{"compound": "C18H12F4I2N2", "space_group": "P-1", "method": "r2SCAN+rVV10", "bulk modulus B_0 [GPa]": 15}